crystal & space group & method & DOS at E_F [per eV per atom] \\
\hline
Zr4PtGa & P4/mcc & DFT-r2SCAN & 0.83 \\
BaLa₂Pt & R3m, No. 160 & DFT-r2SCAN & 0.80 \\
Nd2Ir2O7 & Fd-3m & DFT-r2SCAN & 0.20 \\
Sr₄Ca₅Mg₂ & P2/m, No. 10 & DFT-r2SCAN & 0.70 \\
Y₃C₂ & P3̄m1, No. 164 & r2SCAN+rVV10 & 0.13 \\
Ti₅AuZn₄ & Pmmm, No. 47 & DFT-r2SCAN & 0.51 \\
U₂Cu₄As₅ & I4/mmm, No. 139 & DFT-r2SCAN & 0.48 \\
CuCr₄RhSe₈ & F4̄3m, No. 216 & DFT-r2SCAN & 0.29 \\
Sc₄FeRh₃ & I4/mmm, No. 139 & DFT-r2SCAN & 0.30 \\
CrCo & Pm3̄m, No. 221 & DFT-r2SCAN & 0.60 \\